First-principles data

Task: estimate the r²SCAN result for YCuOTe in P4/nmm.
Answer: elastic constant C33 110.7 GPa, elastic constant C44 25.22 GPa, Poisson's ratio (Hill average) 0.307, longitudinal speed of sound in a polycrystal 4.455 km/s, transverse speed of sound in a polycrystal 2.350 km/s and elastic Debye temperature 295.1 K

Q: What does GGA-PBEsol give for Pt$_2$AuZn$_3$ in P4/mmm?
A: The elastic constant C33 is 198.2 GPa, the elastic constant C44 is 58.21 GPa, the Drude plasma energy (mean over directions) is 6.888 eV, the Drude plasma energy (in the basal plane) is 6.277 eV, the Drude plasma energy (along c) is 7.971 eV and the resistivity times mean free path, ρλ (mean over directions) is 11.43 10⁻¹⁶ Ω m².

Q: What does GGA-PBEsol give for BaHfN$_2$ in I-42d?
A: The elastic constant C33 is 80.59 GPa, the elastic constant C44 is 38.43 GPa, the highest zone-centre vibration of the computed cell is 814.5 cm⁻¹, the Poisson's ratio (Hill average) is 0.348, the longitudinal speed of sound in a polycrystal is 4.122 km/s and the transverse speed of sound in a polycrystal is 1.992 km/s.

Q: What does GGA-PBEsol give for HfZrRu$_2$As$_2$ in P-4m2?
A: The elastic constant C33 is 226.7 GPa, the elastic constant C44 is 53.69 GPa, the Poisson's ratio (Hill average) is 0.359, the longitudinal speed of sound in a polycrystal is 4.965 km/s, the transverse speed of sound in a polycrystal is 2.327 km/s and the elastic Debye temperature is 296.0 K.

Task: estimate the GGA-PBEsol result for LaRu$_2$GeP in I4mm.
Answer: elastic constant C33 169.2 GPa, elastic constant C44 86.66 GPa, Poisson's ratio (Hill average) 0.245, longitudinal speed of sound in a polycrystal 5.466 km/s, transverse speed of sound in a polycrystal 3.177 km/s and elastic Debye temperature 405.1 K

Task: estimate the r²SCAN result for LaMo$_2$Si$_2$C in P4/mmm.
Answer: elastic constant C33 294.2 GPa, elastic constant C44 96.40 GPa, Poisson's ratio (Hill average) 0.241, longitudinal speed of sound in a polycrystal 6.883 km/s, transverse speed of sound in a polycrystal 4.019 km/s and elastic Debye temperature 522.3 K

Task: estimate the LDA result for K$_2$Li$_2$SeTe in P4mm.
Answer: elastic constant C33 41.58 GPa, elastic constant C44 12.87 GPa, Poisson's ratio (Hill average) 0.256, longitudinal speed of sound in a polycrystal 3.807 km/s, transverse speed of sound in a polycrystal 2.180 km/s and elastic Debye temperature 246.9 K

Task: estimate the GGA-PBEsol result for InGa$_2$PBi$_2$ in I-4m2.
Answer: elastic constant C33 68.92 GPa, elastic constant C44 23.66 GPa, Poisson's ratio (Hill average) 0.323, longitudinal speed of sound in a polycrystal 3.322 km/s, transverse speed of sound in a polycrystal 1.700 km/s and elastic Debye temperature 183.9 K

Task: estimate the LDA result for Cu$_2$CrS$_4$ in I-42m.
Answer: elastic constant C33 43.22 GPa, elastic constant C44 17.90 GPa and Poisson's ratio (Hill average) 0.260

Q: What does GGA-PBEsol give for La$_2$Cu$_2$GeSi in P4mm?
A: The elastic constant C33 is 107.5 GPa, the elastic constant C44 is 29.19 GPa, the Drude plasma energy (mean over directions) is 2.597 eV, the Drude plasma energy (in the basal plane) is 2.986 eV, the Drude plasma energy (along c) is 1.549 eV and the resistivity times mean free path, ρλ (mean over directions) is 25.81 10⁻¹⁶ Ω m².

Task: estimate the GGA-PBEsol result for SrLaAg$_2$Ge$_2$ in P-3m1.
Answer: elastic constant C33 57.13 GPa, elastic constant C44 31.78 GPa, Drude plasma energy (mean over directions) 2.988 eV, Drude plasma energy (in the basal plane) 3.120 eV, Drude plasma energy (along c) 2.703 eV and resistivity times mean free path, ρλ (mean over directions) 21.64 10⁻¹⁶ Ω m²

Task: estimate the GGA-PBEsol result for SrLaAg$_2$Sn$_2$ in P-3m1.
Answer: elastic constant C33 52.59 GPa, elastic constant C44 27.24 GPa, Drude plasma energy (mean over directions) 3.083 eV, Drude plasma energy (in the basal plane) 3.191 eV, Drude plasma energy (along c) 2.855 eV and resistivity times mean free path, ρλ (mean over directions) 24.93 10⁻¹⁶ Ω m²

Task: estimate the GGA-PBEsol result for MgCdHgTe$_3$ in P3m1.
Answer: elastic constant C33 62.52 GPa, elastic constant C44 11.20 GPa, Poisson's ratio (Hill average) 0.351, longitudinal speed of sound in a polycrystal 3.129 km/s, transverse speed of sound in a polycrystal 1.498 km/s and elastic Debye temperature 154.7 K

Task: estimate the GGA-PBEsol result for ScPd$_2$Ga$_2$ in P-3m1.
Answer: elastic constant C33 257.1 GPa, elastic constant C44 13.31 GPa, Drude plasma energy (mean over directions) 4.881 eV, Drude plasma energy (in the basal plane) 4.124 eV, Drude plasma energy (along c) 6.121 eV and resistivity times mean free path, ρλ (mean over directions) 15.18 10⁻¹⁶ Ω m²

Q: What does GGA-PBEsol give for AsCd4Cl2Sb in I-4, No. 82?
A: The elastic constant C33 is 50.29 GPa, the elastic constant C44 is 11.91 GPa and the Poisson's ratio (Hill average) is 0.403.

Q: What does GGA-PBEsol give for YZnCuSi$_2$ in I-4m2?
A: The elastic constant C33 is 186.4 GPa, the elastic constant C44 is 50.37 GPa, the Drude plasma energy (mean over directions) is 3.926 eV, the Drude plasma energy (in the basal plane) is 3.831 eV, the Drude plasma energy (along c) is 4.109 eV and the resistivity times mean free path, ρλ (mean over directions) is 18.56 10⁻¹⁶ Ω m².